Calculated properties

Compound  Space group  System  Functional  Remark  Result
α-cristobalite SiO2(101) with 4.9 single silanols per nm²  -  band of the symmetric C-H stretch of CH3 bonded to Mo (one mode per cell) at the reacting site after the step O-MoCl4* + AlMe3 → O-MoMeCl3* + AlMe2Cl (earlier: MoCl5 binds at O-H and loses Cl as HCl), 1.6 nm² cell  r2SCAN+rVV10  not checked against measurements; the product may have lower forms  absolute IR intensity A per cell (E-field perpendicular to the surface) 0.9 km/mol
orthorhombic Hf0.5Zr0.5O2(100) film on an amorphous SiO2 substrate  -  Zr atom (bonded to 6 O at 2.09 to 2.44 Å and 1 Cl at 2.45 Å; bonded to the added Cl; 1.8 Å into the orthorhombic Hf0.5Zr0.5O2 from the interface) at an O vacancy with added Cl (charge -1; 0.6 Å into the orthorhombic Hf0.5Zr0.5O2 from the interface) in a stack  PBEsol ΔSCF on HSE06 geometries  atoms' shifts narrowly missed their lab check; one small model of the interface; the alloy is an ordered stand-in  Zr 3d core-level shift from the average line within undefected orthorhombic-phase Hf0.5Zr0.5O2 -2.01 eV; initial-state effect on the Zr 3d core-level shift relative to the mean Zr 3d line of defect-free orthorhombic Hf0.5Zr0.5O2 -1.31 eV; final-state part of the Zr 3d CLS vs. the mean line in the interior of defect-free o-Hf0.5Zr0.5O2 -0.70 eV
clean GaAs(110) surface  -  Ti atom (in Cl3Ti; bonded to 3 Cl, and to As of the surface) of the adsorbed product of the step TiCl4 → TiCl3* + Cl*, at a coverage of 0.74/nm²  r2SCAN ΔSCF on r2SCAN+rVV10 geometries  not checked against measurements; the product may have lower forms; less sure, as electrons probably drifted into a level that the hole pulls down; less sure for a transition metal in a compound  Ti 2p3/2 BE shift from Ti with 4 bonded Cl neighbors in TiCl4 vapor -3.54 eV; Ti 2p3/2 BE shift due to final-state effects, referenced to Ti with 4 bonded Cl neighbors in TiCl4 vapor -3.09 eV
monoclinic HfO2  P21/c  C on O's site next to Ta on Hf's site, in its lowest form at each charge  DFT-HSE06  not checked against measurements  charge-state +2 relaxation volume, Fermi level pinned to the valence band edge 0.6 Å3; charge-state +2 relaxation volume, Fermi level pinned to the conduction band edge 0.7 Å3
N2H4(a) → NH2NH(a) + H(a) on Ru(0001) precovered with 2.0 trimethylenemethane/nm²  -  1.02 nm² cell, tmm: trimethylenemethane  harmonic transition-state theory on r2SCAN+rVV10//rev-vdW-DF2  the same calculation in rev-vdW-DF2 missed its lab check on clean surfaces' barriers; any barrier to entering the layer is left out  log10 of the reactive sticking coefficient at 300 °C, neglecting site blocking by the layer 0.0
c-[C(CHO)CHCHCHCH]* + O* → c-[C(CO)CHCHCHCH]* + OH* on Ir(100)  -  -  RPBE//rev-vdW-DF2  not checked against measurements  energy change of the surface reaction, each species adsorbed on its own -0.44 eV
SiClI2* → SiClI* + I* on the Si-terminated Mo5Si3(110) surface  -  -  rev-vdW-DF2  further bonds break past the saddle  stretched Si-I bond length in the TS geometry (bond breaking) 3.22 angstrom; magnitude of the TS imaginary frequency with the slab atoms held fixed 56 cm⁻¹; q_Bader(ads) at the TS -0.59 e; ZPE difference between transition state and initial state -0.01 eV
interfacial Mo in the Cu(111)/Ta-TaN(0001) coincidence interface (Ta-terminated TaN, WC structure type)  -  solute replacing the most open Cu atom, one per 0.66 nm², 4:3 surface-cell coincidence, 30° rotation, strain on TaN -0.6% and -0.6%  DFT-r2SCAN  not checked against measurements; an idealized interface, with no sites tried inside the TaN  E_seg relative to a substitutional site in bulk Cu (negative if bound) -1.13 eV
individual indium atom on otherwise adsorbate-free silicon (100) with rows of buckled dimers forming a p(2×2) structure  -  -  HSE06+D3(BJ)//r2SCAN+rVV10  the same calculation in r2SCAN+rVV10 missed its lab check on metal adatoms; D3's coefficients switch near this geometry; may depend on the cell and k-mesh  adatom binding energy relative to the free atom (negative = bound) -2.665 eV
Mo(110) with no preadsorbed species  -  band of the C-H stretch of CH3 bonded to Mo and Si (the highest in wavenumber of 3 such; 2 modes per cell) at the reacting site before the step F* + SiMe3* → SiMe3F (earlier: SiMe3F dissociates at its bond to F), slab model with a cell area of 1.1 nm²  DFT-PBEsol  such values missed their lab check in r2SCAN+rVV10  intensity-weighted centroid of the harmonic frequencies 2966 cm⁻¹
alpha-Al2O3  R-3c  Zn on Al's site next to interstitial H, net spin 2 μB at charge +2 and 1 μB at charge +1  HSE06 + one-dimensional multiphonon theory  it has rearranged away from the named sites; one vibration describes it poorly; such values missed their lab check badly, and real capture can be far faster  σp (direct multiphonon, 300 K, q = +1) 1.4e-21 cm²; σp (direct multiphonon, 450 K, q = +1) 3.5e-20 cm²; Cp (300 K, direct multiphonon capture, defect charge q = +1 before capture) 1.1e-14 cm³/s; activation energy of the hole capture cross section near 300 K for charge state +1 0.23 eV
reduced-density amorphous InGaZnO4 (ρ = 5.24 g cm⁻³)  -  O atom (neighbours Zn at 1.96 Å (which has 4 O), In at 2.09 Å (4 O), In at 2.15 Å (5 O), Zn at 2.26 Å (4 O); 3.34 Å from the defect) at an O vacancy holding two H (charge 0; as two H on metals; the missing O was bonded to 1 In, 1 Ga and 1 Zn; nearest metals Ga at 1.7 Å, Zn at 2.0 Å, In at 2.6 Å, Zn at 3.0 Å and In at 3.6 Å)  r2SCAN ΔSCF  not checked against measurements; a learned potential made the glass; includes a lasting rearrangement of the glass  XPS chemical shift ΔEb of the O 1s level relative to its mean in the defect-free film 0.32 eV
gas-phase dissociation SiCl3(OiPr) → SiCl3 + OiPr  -  -  CCSD(T)//ωB97X-D3(BJ)  not checked against measurements  dissociation energy at 0 K 5.24 eV
indium zinc oxide (amorphous, 1 In per 5 Zn)  -  Zn atom (bonded to 4 O; 2.44 Å from the defect) at an O vacancy holding two H (charge +2; as one H on metal and a hydroxyl; the missing O was bonded to 4 Zn; nearest metals Zn at 1.9 Å, Zn at 2.0 Å, Zn at 2.2 Å, Zn at 2.4 Å and Zn at 2.7 Å)  DFT-r2SCAN  not checked against measurements; a learned potential made the glass; without the cell's charged background, about 0.2 eV higher per unit of positive charge; with the core hole its sign may differ  Zn 1s binding energy shift without final-state effects, relative to the Zn average in the defect-free film 0.39 eV; Zn 1s binding energy shift in the initial-state approximation, relative to the same atom without the defect 0.42 eV
second transition state in the aqueous oxidation of the Si-H bond of SiH(SiH3)(OH)-H (a cluster model of silicon) by HO2⁻  -  3 further explicit waters, etchant at 1 mol/L, multistep oxidation; at this point: H-O forms, Si-H breaks, O-O breaks and H transfer  ωB97M-V/SMD//B3LYP-D4  probably too high, as this functional overestimates saddles with a long O-O bond  Wiberg index of the scissile Si–H bond to the leaving group 0.53; net atomic charge of the silicon centre from intrinsic atomic orbitals 1.02 e; charge of the departing H atom in the intrinsic atomic orbital basis -0.18 e
a 6-layer stack of MoS2 in AbA BcB AbA BcB CaC BcB stacking  -  sites lettered from the bottom, anions in capitals  r2SCAN+rVV10  not checked against measurements  avg. ESP at layer 2 atoms minus avg. ESP at layer 1 atoms (bottom-up numbering) -45.5 mV; number of electrons transferred per unit area from layer 1 to layer 2 above it 1.69 ×10¹² cm⁻²; avg. ESP at layer 3 atoms minus avg. ESP at layer 2 atoms (bottom-up numbering) 54.4 mV; number of electrons transferred per unit area from layer 2 to layer 3 above it -1.80 ×10¹² cm⁻²; avg. ESP at layer 4 atoms minus avg. ESP at layer 3 atoms (bottom-up numbering) -55.6 mV; number of electrons transferred per unit area from layer 3 to layer 4 above it 1.79 ×10¹² cm⁻²
polar Pca2_1 ZrO2(111) slab between the (0001) faces of two ruthenium electrodes shorted together  -  6 cation planes thick, hcp Ru strained to fit the film, abrupt single-domain model, polarization counted from cubic fluorite, with 1/2 O added for each outermost cation at its top interface, polarized toward the top interface, at the interface that the polarization points toward  r2SCAN+rVV10  not checked against measurements  distance between the film's outermost cation plane and the first electrode plane 3.05 angstrom; first-layer buckling of the electrode 0.16 angstrom; Bader charge per unit area of the electrode half nearer the interface 2.96 e/nm²; average Bader charge of the film's outermost O atoms -1.22 e; maximum O–cation rumpling at the film's termination (positive for O outward) 1.53 angstrom
rhombohedral lanthanum aluminate  -  Fe_{Al} defect, spin state with total moment 4 μB for defect charge +1 and 5 μB for defect charge 0  HISS  this method missed its lab check  (1+/0) CTL above the VBM 1.10 eV; (1+/0) CTL below the CBM 5.06 eV
4H-silicon carbide  P63mc, No. 186  Mg_{Si}–B_{Si} pair, 4H polytype, charge -2, spin 1/2, on the quasi-cubic site of Si and the quasi-cubic site of Si, about C1 symmetry, nucleus: C with 1 B at 1.78 Å and 3 Si at 1.88 to 1.90 Å, 2.63 Å from the atom with the most spin  r2SCAN on HSE06 geometries  -  Voronoi spin population of the atom 0.085 electrons
adsorbed Zn cluster of size n = 4 on Rh(111)  -  no reaction with the surface  r2SCAN+rVV10  this method missed its lab check; a larger cell may hold a lower, longer shape; the slab's magnetism may be an artefact  E_upright/heaped − E_flat 1.22 eV
Ba(H3SiO4)(H2O)8⁺ (aq)  -  capped square antiprismatic, singlet, ligand bound by 1 OH, protonated at O ×2 and coordinated O; ligand, in any protonation state: silicate  B3LYP-D4/C-PCM with no outer waters  -  highest harmonic vibrational frequency 3851 cm⁻¹
amorphous Ga2O3  -  O atom (bonded to 3 Ga; 2.73 Å from the defect) at interstitial H (charge -1; as a hydroxyl; nearest metals Ga at 2.4 Å, Ga at 2.4 Å, Ga at 2.6 Å, Ga at 2.6 Å and Ga at 2.6 Å)  DFT-r2SCAN  not checked against measurements; a learned potential made the glass; metals trap two of the electrons; includes a lasting rearrangement of the glass; without the cell's charged background, about 0.2 eV higher per unit of positive charge; with the core hole its sign may differ  O 1s binding energy shift without final-state effects, relative to the O average in the defect-free film -0.12 eV; O 1s binding energy shift in the initial-state approximation, relative to the same atom without the defect -0.29 eV
diamond(001) (2×1), H-covered apart from the site  -  reaction H(g) + F* → HF(g) (abstraction by a radical) at a surface C atom, H bonded to a neighbouring C, A = 1.01 nm² per cell  transition-state theory on r2SCAN+rVV10  this method missed its lab check on barriers  decadic logarithm of the rate per available site in 1/s, from the gas phase over the barrier, at 1 Torr and 700 °C 1.5; decadic logarithm of the rate per available site in 1/s, from the gas phase over the barrier, at 1 Torr and 900 °C 2.3; decadic logarithm of the rate per available site in 1/s, from the gas phase over the barrier, at 1 Torr and 1100 °C 2.8
the aqueous conversion of [LaF2(OH)(H2O)5] (distorted square antiprismatic, singlet) to [LaF2(OH)(H2O)2] (trigonal bipyramidal, singlet)  -  balanced by liquid water  r2SCAN-D4/SMD//B3LYP-D4 with no outer waters  not checked against measurements  standard Gibbs energy change (ΔG°, 25 °C) -14.7 kJ mol⁻¹